Calculated properties

Q: What does r2SCAN+rVV10 give for SiH3(NEt2) adsorbed on bare Ir(111) (coverage 0.98 per nm², reacted: split into SiC4H10N (on Ir) and 3 × H (on Ir), 3 Si-H bonds opened)?
A: The minimum Si-Ir distance between adsorbate Si and surface Ir is 2.29 angstrom and the minimum H-Ir distance between adsorbate H and surface Ir is 1.59 angstrom.

Task: estimate the rev-vdW-DF2 result for SiH3SiHSiH3(ads) on IrSi(011) (b < a < c setting) with outermost Si layer (remark: an adsorbate has partly split; some starts fell apart, so it may be short-lived).
Answer: nearest surface Ir distance from adsorbate Si 2.35 angstrom, shortest silicon-silicon bond from adsorbate to surface 2.51 angstrom, nearest surface Si distance from adsorbate H 1.72 angstrom, d_max(Si-H) within the adsorbate 1.64 angstrom and maximum Si-Si bond length within the adsorbate 2.81 angstrom